DFT results

Co_La in hexagonal La2O3 (charge +2, spin 3, about Cs symmetry, nucleus: O with 1 Co at 1.84 Å and 3 La at 2.40 Å, 1.84 Å from the atom with the most spin) was studied in r2SCAN on HSE06 geometries (remark: a lower, rearranged state exists; in a test radical the isotropic part was over 25% off the all-electron value), where its isotropic ¹⁷O hyperfine coupling a equals -13.7 MHz and its axial ¹⁷O hyperfine coupling b (A∥ = a + 2b) equals -3.82 MHz. Within DD-PBE0 on HSE06 geometries, Li on Ga's site next to N on O's site in beta-Ga2O3 (C2/m) (charge 0, spin 1/2, on the O site with 3 Ga at a mean 1.91 Å and the Ga site with 6 O at a mean 2.00 Å, about C1 symmetry, nucleus: O with 3 Ga at 1.83 to 1.99 Å, 2.63 Å from the atom with the most spin) is found to have an isotropic ¹⁷O hyperfine coupling a of -7.11 MHz, an axial ¹⁷O hyperfine coupling b (A∥ = a + 2b) of -3.89 MHz, a quadrupole coupling eQVzz/h of ¹⁷O of 5.09 MHz and a net spin on the atom (in its Voronoi cell) of 0.021 electrons. Within DFT-HSE06, La on Zr's site next to interstitial H in HfZrO4 (Pc) (polar orthorhombic phase, Hf and Zr in alternate (001) planes, charge +1, spin 1/2, about C1 symmetry, nucleus: O with 1 O at 2.07 Å, 1 Hf at 2.08 Å, 1 Zr at 2.12 Å and 1 La at 2.31 Å, with the most spin) (remark: a lower, rearranged state exists) is found to have an isotropic ¹⁷O hyperfine coupling a of -60.8 MHz, an axial ¹⁷O hyperfine coupling b (A∥ = a + 2b) of -86.0 MHz, a quadrupole coupling eQVzz/h of ¹⁷O of -8.89 MHz, a field-gradient asymmetry η of 0.40, a net spin on the atom (in its Voronoi cell) of 0.522 electrons and a net s spin on the atom (in its PAW sphere) of 0.011 electrons. Within DD-PBE0 on HSE06 geometries, K_i in α-quartz SiO2 (charge 0, spin 1/2, about C1 symmetry, nucleus: O with 2 Si at 1.60 to 1.61 Å, 3.59 Å from the atom with the most spin, mean of 2 alike) (remark: this charge is never the stable one) is found to have an isotropic ¹⁷O hyperfine coupling a of -13.4 MHz, an axial ¹⁷O hyperfine coupling b (A∥ = a + 2b) of -1.26 MHz, a quadrupole coupling eQVzz/h of ¹⁷O of -5.62 MHz and a net spin on the atom (in its Voronoi cell) of 0.031 electrons. Within r2SCAN on HSE06 geometries, the Ga_Al–Si_Al pair in θ-Al2O3 (C2/m, #12) (charge 0, spin 1/2, on the Al site with 4 O at a mean 1.77 Å and the Al site with 4 O at a mean 1.77 Å, about C1 symmetry, nucleus: O with 2 Al at 1.82 to 1.83 Å and 1 Ga at 1.84 Å, 3.34 Å from the atom with the most spin) (remark: this charge is never the stable one; in a test radical the isotropic part was over 25% off the all-electron value) is found to have an isotropic ¹⁷O hyperfine coupling a of -89.3 MHz and an axial ¹⁷O hyperfine coupling b (A∥ = a + 2b) of -8.97 MHz. Within DFT-HSE06, Ir_Hf in monoclinic HfO2 (charge -2, spin 1/2, about C1 symmetry, nucleus: O with 3 Hf at 2.04 to 2.13 Å, 3.03 Å from the atom with the most spin) (remark: this charge is never the stable one) is found to have an isotropic ¹⁷O hyperfine coupling a of -5.10 MHz, an axial ¹⁷O hyperfine coupling b (A∥ = a + 2b) of -1.28 MHz, a net spin on the atom (in its Voronoi cell) of 0.009 electrons, a net s spin on the atom (in its PAW sphere) of 0.001 electrons and a net p spin on the atom (in its PAW sphere) of 0.005 electrons. Within PBEsol on HSE06 geometries, Cr_Sn in rutile SnO2 (charge 0, spin 1, about D2h symmetry, nucleus: O with 1 Cr at 1.96 Å and 2 Sn at 2.08 Å, 1.96 Å from the atom with the most spin, mean of 4 alike) is found to have an isotropic ¹⁷O hyperfine coupling a of 1.89 MHz, an axial ¹⁷O hyperfine coupling b (A∥ = a + 2b) of 1.51 MHz, a quadrupole coupling eQVzz/h of ¹⁷O of 5.51 MHz and a net spin on the atom (in its Voronoi cell) of 0.011 electrons. Within DD-PBE0 on HSE06 geometries, Fe on Ge's site in rutile GeO2 (P42/mnm) (charge -1, spin 5/2, about D2h symmetry, nucleus: O with 3 Ge at 1.87 to 1.89 Å, 4.37 Å from the atom with the most spin, mean of 2 alike) is found to have an isotropic ¹⁷O hyperfine coupling a of -1.55 MHz, an axial ¹⁷O hyperfine coupling b (A∥ = a + 2b) of -0.27 MHz, a quadrupole coupling eQVzz/h of ¹⁷O of 7.71 MHz and a net spin on the atom (in its Voronoi cell) of 0.005 electrons. S_O in baddeleyite (ZrO2) (charge +1, spin 1/2, on the O site with 3 Zr at a mean 2.09 Å, about C1 symmetry, nucleus: O with 3 Zr at 2.07 to 2.25 Å and 1 S at 2.34 Å, 2.34 Å from the atom with the most spin) was studied in r2SCAN on HSE06 geometries (remark: this charge is never the stable one; in a test radical the isotropic part was over 25% off the all-electron value), where its isotropic ¹⁷O hyperfine coupling a equals -65.0 MHz and its axial ¹⁷O hyperfine coupling b (A∥ = a + 2b) equals -44.4 MHz. Within PBEsol on HSE06 geometries, the Na_Mg–Ti_Mg pair in MgO (charge 0, spin 1/2, about Cs symmetry, nucleus: O with 1 Ti at 2.07 Å and 5 Mg at 2.12 to 2.18 Å, 2.07 Å from the atom with the most spin) is found to have an isotropic ¹⁷O hyperfine coupling a of 1.51 MHz, an axial ¹⁷O hyperfine coupling b (A∥ = a + 2b) of 0.43 MHz, a quadrupole coupling eQVzz/h of ¹⁷O of -0.37 MHz and a net spin on the atom (in its Voronoi cell) of 0.000 electrons. The F_O–F_O pair in zircon-type HfSiO4 (charge +1, spin 1/2, about C2 symmetry, nucleus: O with 1 Si at 1.63 Å and 2 Hf at 2.13 to 2.24 Å, 3.41 Å from the atom with the most spin, mean of 2 alike) was studied in DFT-HSE06 (remark: this charge is never the stable one), where its isotropic ¹⁷O hyperfine coupling a equals -12.3 MHz, its axial ¹⁷O hyperfine coupling b (A∥ = a + 2b) equals -2.44 MHz, its quadrupole coupling eQVzz/h of ¹⁷O equals -2.57 MHz, its field-gradient asymmetry η equals 0.89, its net spin on the atom (in its Voronoi cell) equals 0.032 electrons and its net s spin on the atom (in its PAW sphere) equals 0.001 electrons. Ir_Zn in ZnO (charge +1, spin 1, about Cs symmetry, nucleus: O with 3 Zn at 1.96 to 1.99 Å and 1 Ir at 2.14 Å, 2.14 Å from the atom with the most spin) was studied in DFT-HSE06, where its isotropic ¹⁷O hyperfine coupling a equals -50.9 MHz, its axial ¹⁷O hyperfine coupling b (A∥ = a + 2b) equals -9.03 MHz, its quadrupole coupling eQVzz/h of ¹⁷O equals 2.19 MHz, its field-gradient asymmetry η equals 0.78, its net spin on the atom (in its Voronoi cell) equals 0.195 electrons and its net s spin on the atom (in its PAW sphere) equals 0.012 electrons.